* iridium trifluoride in R-3c, no. 167: DFT-HSE06 electronic permittivity 3.58, refractive index 1.89, birefringence 0.060, reflectance below the gap 0.095, electronic polarisability 5.33 Å³ per formula unit
* Cr$_3$(P$_2$O$_7$)$_2$ in P-1, no. 2: DFT-HSE06 electronic permittivity 3.10, refractive index 1.76, birefringence 0.037, reflectance below the gap 0.076, electronic polarisability 23.3 Å³ per formula unit
* KZnAs in P6$_3$/mmc, no. 194: r²SCAN and r²SCAN+rVV10 electronic permittivity 8.27, ionic permittivity 3.32, refractive index 2.88, birefringence 1.123, reflectance below the gap 0.234, electronic polarisability 13.0 Å³ per formula unit
* CaAg$_2$S$_2$ in P-3m1, no. 164: DFT-HSE06 electronic permittivity 5.97, refractive index 2.44, birefringence 0.074, reflectance below the gap 0.176, electronic polarisability 15.4 Å³ per formula unit